A (001) film of CoNi2Al2 (about 7 Å thick (on the ordered crystal's own axes)) was studied in HSE12s, where its work function φ equals 4.7 eV. The (11-20) facet of hexagonal Y2Ni2Te (yttrium nickel telluride) (#187) (8.0-Å-thick slab) was studied in r2SCAN+rVV10, where its work function φ equals 3.7 eV. The (100) surface of Ca6ZnGa (I4/mmm) (13.1 Å film) was studied in SG4, where its work function φ equals 2.9 eV. the orthorhombic SnSiGe2(010) surface (#44) (slab thickness 13.6 Å, H-passivated) was studied in DFT-PBEsol (remark: doubtful), where its work function φ equals 4.1 eV. Within hybrid DFT (HSE06), the (110) surface of La2PdNiCu (P21/m) (14.1 Å film) is found to have a work function φ of 2.8 eV. A slab cut parallel to the (110) plane of Pd2AgGa intermetallic (approximately 8 Å thick, with Cd on the outermost Ag sites) was studied in DFT (r2SCAN), where its work function φ equals 4.4 eV. Within HSE03, the (111) facet of cubic ZrCd3 intermetallic (#221) (7.5-Å-thick slab) is found to have a work function φ of 3.7 eV. Within hybrid DFT (HSE06), the (010) facet of monoclinic ZrTaW2C4 (zirconium tantalum tungsten carbide) (#11) (7.8-Å-thick slab) is found to have a work function φ of 4.0 eV. Within hybrid DFT (HSE06), the (001) facet of orthorhombic HfPtGe (hafnium platinum germanide) (#62) (7.6-Å-thick slab) is found to have a work function φ of 3.6 eV. The (110) facet of tetragonal Ta3Ru4Al intermetallic (#123) (10.8-Å-thick slab) was studied in DFT (r2SCAN), where its work function φ equals 4.6 eV. Within hybrid DFT (HSE06), the (110) facet of tetragonal TiRh4Al5 intermetallic (#123) (4.2-Å-thick slab) is found to have a work function φ of 4.6 eV. The (110) facet of tetragonal Ta2NbRu3 intermetallic (#123) (8.6-Å-thick slab) was studied in DFT (r2SCAN), where its work function φ equals 4.6 eV. The (100) facet of tetragonal Ti2Ga5 intermetallic (#127) (9.0-Å-thick slab) was studied in v2-sregTM, where its work function φ equals 4.0 eV. Within optPBE-vdW, the (010) facet of monoclinic CuSn2As3 (copper tin arsenide) (#9) (18.7-Å-thick slab) is found to have a work function φ of 4.7 eV. Within HSE12s+SOC, the (001) facet of orthorhombic LaRhSi2 (lanthanum rhodium silicide) (#63) (6.3-Å-thick slab) is found to have a work function φ of 3.9 eV. Within mBEEF, the (001) surface of Cu2Al (Cmcm) (8.5 Å film) is found to have a work function φ of 4.8 eV. Neutral Pb on the Se site (next to 3 Pb) in a sheet of PbSnSe2 (lead tin selenide) (36-atom supercell) was studied in r2SCAN+rVV10 (remark: doubtful), where its work function φ equals 5.4 eV. Within DFT (LDA), the (10-11) surface of AlB2 (P6/mmm) (6.1 Å film) is found to have a work function φ of 4.7 eV. The (100) facet of tetragonal WMoCr intermetallic (#129) (6.1-Å-thick slab) was studied in mBEEF, where its work function φ equals 3.9 eV. The (11-20) facet of rhombohedral Zr2ZnN (zirconium zinc nitride) (#166) (4.9-Å-thick slab) was studied in vdW-DF-cx (remark: doubtful), where its work function φ equals 3.0 eV. The (100) facet of tetragonal MoCo2Ni intermetallic (#119) (3.5-Å-thick slab) was studied in DFT (r2SCAN), where its work function φ equals 4.6 eV. Within r2SCAN+D3(BJ)+SOC, the (110) surface of AgCu2Al (P4mm) (4.3 Å film) is found to have a work function φ of 4.6 eV. An O dopant on a F site in a sheet of TiF (titanium fluoride) (substitution level 1/18) was studied in DFT-PBEsol (remark: doubtful), where its work function φ equals 4.5 eV. A slab cut parallel to the (110) plane of Ti3WIr2 intermetallic (~9 Å slab cut parallel to {110} of the cubic parent structure, with Co occupying the outermost Ir sites) was studied in rev-vdW-DF2, where its work function φ equals 4.3 eV. The (10-10) surface of MgCuAs (P63mc) (17.7 Å film) was studied in r2SCAN+rVV10 (remark: doubtful), where its work function φ equals 4.6 eV. the CuAu-type NbIr(101) surface (4.6-Å-thick slab) was studied in DFT-PBEsol (remark: doubtful: the cells may differ in a second way, such as a distortion that only some of them made, so their differences needn't come from the stated change), where its work function φ equals 4.4 eV. Within HSE12s, the (11-20) surface of Pt2SnBi (P-6m2) (8.5 Å film) is found to have a work function φ of 4.6 eV. Within DFT (LDA), the (110) facet of cubic MgTaRu2 intermetallic (#225) (4.4-Å-thick slab) is found to have a work function φ of 4.7 eV. Within r2SCAN+rVV10, the (100) surface of La3Ni2Ge2 (Immm) (8.5 Å film) is found to have a work function φ of 3.2 eV. The (010) facet of orthorhombic CaZn2Sb2 (calcium zinc antimonide) (#38) (12.9-Å-thick slab) was studied in optPBE-vdW, where its work function φ equals 4.3 eV. Within hybrid DFT (HSE06), the (010) surface of La5IrGa2 (Pbam) (18.1 Å film) is found to have a work function φ of 2.7 eV. The (101) surface of Co4PdAl5 (P4/mmm) (5.5 Å film) was studied in hybrid DFT (HSE06), where its work function φ equals 4.2 eV.